Computed values

Ba3Fe2TeO9 [P-3m1] / r2SCAN+U / density ρ 6.60 g/cm^3
NaGeCl3 [Pnma] / r2SCAN+rVV10 / density ρ 2.74 g/cm^3 / decomposition energy ΔE_d (compound minus competing phases) -7 meV per atom / crystal binding energy relative to isolated atoms 3.27 eV/atom
Sr2InRuO6 [P2_1/c] / DFT-r2SCAN / density ρ 6.21 g/cm^3 / decomposition energy ΔE_d (compound minus competing phases) -19 meV per atom / crystal binding energy relative to isolated atoms 5.15 eV/atom
antimony trifluoride [R-3] / r2SCAN+rVV10 / density ρ 4.54 g/cm^3 / decomposition energy ΔE_d (compound minus competing phases) 37 meV per atom / crystal binding energy relative to isolated atoms 3.84 eV/atom; vs observed: SbF3 (Ama2): cohesive energy 3.66 eV per atom (heats of formation); SbF3 (orthorhombic, Ama2): density 4.379 g/cm³ (294 K)
NdCuS2 [P2_1/c] / DFT-PBE / density ρ 5.61 g/cm^3 / decomposition energy ΔE_d (compound minus competing phases) -30 meV per atom
hafnium indium carbide MAX phase / DFT-r2SCAN / density ρ 11.42 g/cm^3 / crystal binding energy relative to isolated atoms 6.50 eV/atom / N(E_F) 0.23 per eV per atom; vs observed: density 11.57 g/cm³ (theoretical density from lattice parameters)
ScNiH3 [Cmcm] / DFT-r2SCAN / density ρ 4.53 g/cm^3 / decomposition energy ΔE_d (compound minus competing phases) -31 meV per atom / crystal binding energy relative to isolated atoms 3.66 eV/atom / N(E_F) 0.32 per eV per atom
Ra(N3)2 [I422] / DFT-r2SCAN / density ρ 4.00 g/cm^3 / decomposition energy ΔE_d (compound minus competing phases) 46 meV per atom / crystal binding energy relative to isolated atoms 4.49 eV/atom
CaNiO2 [R-3m] / r2SCAN+U / density ρ 4.88 g/cm^3
CaAu4Bi [F-43m] / DFT-r2SCAN / density ρ 13.49 g/cm^3 / decomposition energy ΔE_d (compound minus competing phases) 7 meV per atom / crystal binding energy relative to isolated atoms 3.44 eV/atom / N(E_F) 0.37 per eV per atom
RbMo3S3 [P6_3/m] / DFT-r2SCAN / density ρ 4.92 g/cm^3 / crystal binding energy relative to isolated atoms 4.74 eV/atom
Rb2CoF4 [I4/mmm] / r2SCAN+U / density ρ 4.33 g/cm^3 / decomposition energy ΔE_d (compound minus competing phases) -10 meV per atom
LaCo2B2C [I4/mmm], spin polarisation off / DFT-r2SCAN / density ρ 7.01 g/cm^3 / crystal binding energy relative to isolated atoms 5.84 eV/atom / N(E_F) 0.71 per eV per atom
KZr3Te6 [R-3] / DFT-r2SCAN / density ρ 4.75 g/cm^3 / decomposition energy ΔE_d (compound minus competing phases) -12 meV per atom / crystal binding energy relative to isolated atoms 4.31 eV/atom / N(E_F) 0.40 per eV per atom
NaLiTl2Se4 [I-4] / r2SCAN+rVV10 / density ρ 5.36 g/cm^3 / decomposition energy ΔE_d (compound minus competing phases) 32 meV per atom / crystal binding energy relative to isolated atoms 2.96 eV/atom
YSbTe [P4/nmm] / DFT-r2SCAN / density ρ 6.61 g/cm^3 / decomposition energy ΔE_d (compound minus competing phases) -36 meV per atom / crystal binding energy relative to isolated atoms 4.27 eV/atom / N(E_F) 0.16 per eV per atom
Ag4TeS [P2_1] / r2SCAN+rVV10 / density ρ 7.85 g/cm^3 / decomposition energy ΔE_d (compound minus competing phases) 26 meV per atom / crystal binding energy relative to isolated atoms 3.11 eV/atom / N(E_F) 0.00 per eV per atom; vs observed: Ag4TeS (cervelleite, P21/c): density 8.53 g/cm³ (X-ray density)
La2AgIn [Fm-3m] / DFT-PBE / density ρ 6.93 g/cm^3 / decomposition energy ΔE_d (compound minus competing phases) 9 meV per atom / crystal binding energy relative to isolated atoms 3.71 eV/atom / N(E_F) 1.15 per eV per atom
LiSi2BO6 [C2] / DFT-r2SCAN / density ρ 2.63 g/cm^3 / crystal binding energy relative to isolated atoms 6.23 eV/atom
Li2MnS2 [Ibam] / DFT-r2SCAN / density ρ 2.53 g/cm^3 / decomposition energy ΔE_d (compound minus competing phases) 64 meV per atom / crystal binding energy relative to isolated atoms 3.75 eV/atom
ScOsZn [Cmcm] / DFT-r2SCAN / density ρ 10.25 g/cm^3 / decomposition energy ΔE_d (compound minus competing phases) 12 meV per atom / crystal binding energy relative to isolated atoms 4.94 eV/atom / N(E_F) 0.54 per eV per atom
Sc6NiSi3 [Pmmm], spin polarisation off / DFT-PBE / density ρ 3.59 g/cm^3 / crystal binding energy relative to isolated atoms 4.96 eV/atom / N(E_F) 0.82 per eV per atom
Ba2AuInO4 [P4/mmm] / DFT-r2SCAN / density ρ 7.32 g/cm^3 / crystal binding energy relative to isolated atoms 4.76 eV/atom
YFe2P2 [I4/mmm] / DFT-r2SCAN / density ρ 6.27 g/cm^3 / decomposition energy ΔE_d (compound minus competing phases) 53 meV per atom / crystal binding energy relative to isolated atoms 4.94 eV/atom / N(E_F) 0.36 per eV per atom
Mg2NiCo2O5 [I4/mmm] / r2SCAN+U / density ρ 5.39 g/cm^3 / decomposition energy ΔE_d (compound minus competing phases) 0 meV per atom
uranyl chloride [Pnma] / DFT-r2SCAN / density ρ 5.25 g/cm^3 / decomposition energy ΔE_d (compound minus competing phases) -97 meV per atom / crystal binding energy relative to isolated atoms 5.37 eV/atom; vs observed: density 5.43 g/cm³
strontium hydride chloride [P4/nmm] / r2SCAN+rVV10 / density ρ 3.57 g/cm^3 / decomposition energy ΔE_d (compound minus competing phases) -55 meV per atom / crystal binding energy relative to isolated atoms 3.75 eV/atom; vs observed: density 3.52 g/cm³ (PbFCl type)
PdSeIBr [P-1] / r2SCAN+rVV10 / density ρ 5.90 g/cm^3 / decomposition energy ΔE_d (compound minus competing phases) 33 meV per atom / crystal binding energy relative to isolated atoms 2.79 eV/atom
bismuth orthoborate [R32] / r2SCAN+rVV10 / density ρ 6.83 g/cm^3 / decomposition energy ΔE_d (compound minus competing phases) 56 meV per atom / crystal binding energy relative to isolated atoms 5.43 eV/atom
KAuSe [P-6m2] / r2SCAN+rVV10 / density ρ 6.57 g/cm^3 / decomposition energy ΔE_d (compound minus competing phases) 63 meV per atom / crystal binding energy relative to isolated atoms 3.22 eV/atom / N(E_F) 0.05 per eV per atom
FrCuF3 [C2/c] / DFT-r2SCAN / density ρ 6.36 g/cm^3 / decomposition energy ΔE_d (compound minus competing phases) -5 meV per atom
NiBeSi [F-43m] / DFT-r2SCAN / density ρ 4.50 g/cm^3 / decomposition energy ΔE_d (compound minus competing phases) 157 meV per atom / crystal binding energy relative to isolated atoms 4.62 eV/atom / N(E_F) 0.38 per eV per atom